Simulation summary

Formula  Case  Functional  Remark  Result
α-cristobalite SiO2(101) with 4.9 single silanols per nm²  band of the O-H stretch of hydrogen-bonded OH bonded to Hf and Si (one mode per cell) at the reacting site after the step O-H* + HfI4 → O-HfI3* + HI, 1.6 nm² cell  r2SCAN+rVV10  the product may have lower forms  mean bond length ⟨r⟩ of the stretching bonds 0.980 Å; interatomic force constant along the bond axis, from the Cartesian Hessian 41.9 eV/Å²; hydrogen-bonded H···O separation 2.10 Å
β-Si3N4(0001) with 6.0 NH2 and 6.0 NH per nm²  band of the antisymmetric Hf-N stretch of NH2 bonded to Hf (2 modes per cell) at the reacting site after the step N-HfCl(NH2)2* + NH3 → N-Hf(NH2)3* + HCl (earlier: HfCl4 binds at N-H and loses Cl as HCl, then NH3 replaces the grafted group's Cl with NH2, releasing HCl (twice)), 1.5 nm² cell  r2SCAN+rVV10  the product may have lower forms  mean bond length ⟨r⟩ of the stretching bonds 2.103 Å; interatomic force constant along the bond axis, from the Cartesian Hessian 12.9 eV/Å²
(2×1)-reconstructed Si(100) surface with each dimer capped by one OH and one H and all OH on the same side of the row  band of the Mo-O stretch of O bonded to Mo and Si (mixed with the Si-O stretch of O bonded to Mo and Si; one mode per cell) at the reacting site before the step O-H* + O-MoO2Cl* → (O)2MoO2* + HCl (earlier: MoO2Cl2 binds at O-H and loses Cl as HCl), 1.2 nm² cell  DFT-PBEsol  another conformer than in r2SCAN+rVV10  mean bond length ⟨r⟩ of the stretching bonds 1.830 Å